Calculations on the (110) surface plane of Pd₈Si₂S [C2/m] (thickness t = 11.5 Å) with HSE06 yield a calculated bandgap energy of 0.00 eV.

With PBEsol, we obtain for GaAlZnCu₂ [Fmm2] a mean atomic volume of 14.3 A^3/atom.

With r2SCAN, we obtain for Ca₂SrN₂ [P-3m1] a directionally averaged hole effective mass (harmonic mean) of 1.476 m_0.

With MACE-MPA-0 (machine-learned potential), we obtain for Cu₃Pt₁₂W [P4/mmm] a GH of 82.60 GPa, a Hill Young's modulus EH of 221.3 GPa, a C11 of 313.3 GPa, a C12 of 183.8 GPa, a C13 of 193.6 GPa and a C33 of 301.8 GPa.

Calculations on P substituting for C (site 3 of 8) in Ti3Si5C8 [Pm] (1 in 16) with r2SCAN+rVV10 (remark: doubtful: it includes the strain energy of another functional's geometry) yield a substitutional energy of 1.47 eV.

With HSE06, we obtain for the (001) surface plane of Ga₂Ni₈Sb [C2/m] (thickness t = 10.9 Å) a mean density of states in a window of roughly ±0.2 eV centred on EF of 0.465 states/eV per atom.

Calculations on a nanosheet of ordered MoTeSe₀.₅S₀.₅ with TASK (remark: doubtful) yield an electron affinity (EA) of 3.65 eV.

Calculations on the (100) surface of TaNi4Ga [C2/m] (8.5 Å film) with PBEsol yield a WF of 4.79 eV.

Calculations on Al_Si (next to 6 Mo, 3 Si and 1 Ti) in Mo₄Ti₂Si₅ [C2/c] (site fraction 1/20) with r2SCAN+SOC yield a mean density of states in a window of roughly ±0.4 eV centred on EF of 0.563 states/eV per atom.

With HSE03, we obtain for the (001) surface plane of TaTiB₃ [Cmcm] (thickness t = 9.2 Å) (remark: doubtful: it includes the strain energy of another functional's geometry) a surface formation energy of 3.96 J/m^2.

Calculations on Ru_Sn in rutile stannic oxide [P4₂/mnm] (site fraction 1/8) with r2SCAN yield a total magnetic moment per cell of 2 μ_B.

Calculations on P_O in strontium zincate [P3₁21] (site fraction 1/18) with r2SCAN yield a substitutional energy of 4.88 eV.

Calculations on a neutral Sb vacancy in In7As5Sb2 [Immm] (28-atom cell) with vdW-DF2 yield a mean density of states in a window of roughly ±0.4 eV centred on EF of 0.465 states/eV per atom.

Calculations on TaMn2B4 [Immm] with HSE06 yield a mean density of states in a window of roughly ±0.4 eV centred on EF of 0.196 states/eV per atom, a spin polarisation near the Fermi level of 7.06 % and a maximum site-projected spin moment of 2.804 μ_B.

With r2SCAN, we obtain for Sr_K (next to 3 Bi and 6 K) in BiK₂Rb [P-6m2] (site fraction 1/12) (remark: doubtful: the moment doesn't fit the electron count, so bands are partly filled on this k-mesh) a total magnetic moment per cell of 0.750 μ_B and a maximum site-projected spin moment of 0.094 μ_B.

Calculations on AuAgCs₂Br₆ [I4/mmm] with r2SCAN yield an electron effective mass m* of 0.32 m_0.